Simulation summary

compound & symmetry & functional & density of states at the Fermi level [per eV per atom] \\
\hline
ScFeBC & P4/nmm & r2SCAN & 0.30 \\
VWCr$_{2}$ & Fm-3m & r2SCAN & 0.51 \\
Co$_{2}$CrGe & P4/mmm & r2SCAN & 0.31 \\
K$_{2}$NaCu$_{2}$Cl$_{6}$ & C2/m & r²SCAN+U+rVV10 & 0.45 \\
CrB-type strontium monogermanide & - & r2SCAN & 0.26 \\
Ni$_{3}$RhTe$_{8}$ & C2/m & r²SCAN+rVV10 & 0.42 \\
LaYSe2 & R-3m & r²SCAN+rVV10 & 0.52 \\
Cu$_{2}$Au$_{3}$In & Cmmm & r2SCAN & 0.29 \\
Hf$_{2}$Ru$_{5}$SiB$_{2}$ & P4/mbm & r2SCAN & 0.36 \\
Sc$_{2}$Pd$_{12}$Ge$_{7}$ & P-6 & r2SCAN & 0.29 \\
VW & Cmmm & r2SCAN & 0.94 \\
SmCo3P2 & Pmmn & r2SCAN & 0.48 \\
MgHfZr$_{6}$ & P4/mmm & r2SCAN & 1.24 \\
Ca6AuIn5 & Cmmm & r2SCAN & 0.48 \\
Ca$_{4}$ZnGa$_{2}$ & R-3m & r2SCAN & 0.75 \\
lithium monosilicide & I4$_{1}$/a & r2SCAN & 0.008 \\
Au$_{4}$ZnAl & C2/c & r2SCAN & 0.26 \\
CaRh$_{6}$Zn$_{5}$ & Immm & r2SCAN & 0.51 \\
Ta4WRh & P4/mmm & r2SCAN & 0.60 \\
Ti$_{5}$Ta$_{2}$Mo$_{5}$ & C2/m & r2SCAN & 1.24 \\
Sc$_{3}$Rh$_{2}$In & P4/mmm & r2SCAN & 0.44 \\
Sr$_{3}$Ir$_{2}$Ge$_{4}$ & C2/m & r2SCAN & 0.42 \\
CoRuTe$_{4}$ & P2$_{1}$/c & r2SCAN & 0.32 \\
MnIr$_{6}$Al$_{5}$ & Cmmm & r2SCAN & 0.14 \\
SrCaPdSi$_{3}$ & Fmmm & r2SCAN & 0.33 \\
Mg5RhPd6 & Immm & r2SCAN & 0.37 \\
YFeCo & Imma & r2SCAN & 0.51 \\
SrCdGe & Pnma & r2SCAN & 0.091 \\
Hf3Rh4Cu & Pmmm & r2SCAN & 0.28 \\
Mg2Ga2Al & P4/mbm & r2SCAN & 0.34 \\
Au$_{8}$In$_{2}$Al & Immm & r2SCAN & 0.27 \\
VCr$_{2}$Rh$_{9}$ & P4/mmm & r2SCAN & 0.97 \\